Simulation summary

Formula, Symmetry, System, Functional, Result
Ti₂AgCuAl₂, Amm2, "neutral Ag antisite on the Ti site (next to 3 Ag, 5 Al, 4 Cu and 4 Ti), 36-atom cell", PBEsol, D(E) averaged from about 0.4 eV below to about 0.4 eV above EF 0.810 states/eV per atom; degree of spin polarisation around EF -4.64 %; cell spin magnetic moment 7.705 Bohr magnetons; largest on-site spin moment 0.880 Bohr magnetons
La₂IrGe₃, Fmmm, -, v2-sregTM, D(E) averaged from about 0.4 eV below to about 0.4 eV above EF 0.471 states/eV per atom
CaLaZnIn, F4̄3m, -, mTASK, D(E) averaged from about 0.4 eV below to about 0.4 eV above EF 0.416 states/eV per atom
Sc₂LiGa₂, P4/mbm, -, PBEsol, D(E) averaged from about 0.4 eV below to about 0.4 eV above EF 0.730 states/eV per atom
TiZn₆, R3̄m, -, HSE06, D(E) averaged from about 0.4 eV below to about 0.4 eV above EF 0.355 states/eV per atom
Mg₄Rh₇As₆, Im3̄m, -, PBEsol, D(E) averaged from about 0.4 eV below to about 0.4 eV above EF 0.346 states/eV per atom
Sc₄AuSe₃, P2/c, -, HLE17, D(E) averaged from about 0.4 eV below to about 0.4 eV above EF 0.695 states/eV per atom
FePd₇, Fm3̄m, -, MS-PBEl, D(E) averaged from about 0.4 eV below to about 0.4 eV above EF 1.611 states/eV per atom; largest on-site spin moment 1.270 Bohr magnetons
Zr₄AuGa, P4/mcc, "neutral Zr vacancy, 24-atom cell", HISS, D(E) averaged from about 0.4 eV below to about 0.4 eV above EF 0.779 states/eV per atom
BaAu₃Ga₂, P6/mmm, -, r2SCAN+SOC, D(E) averaged from about 0.4 eV below to about 0.4 eV above EF 0.415 states/eV per atom
Mg₃Y₃Au₂Cu, P31m, "neutral Cu antisite on the Mg site, 27-atom cell", SOGGA11, D(E) averaged from about 0.4 eV below to about 0.4 eV above EF 0.789 states/eV per atom
Ir2Cu3Al5, C2/m, -, r2SCAN+D3(BJ), D(E) averaged from about 0.4 eV below to about 0.4 eV above EF 0.283 states/eV per atom